## Ba3V2O8 (R-3m)
revPBE results
remark: without LO-TO splitting
highest Γ-point phonon frequency: 830 1/cm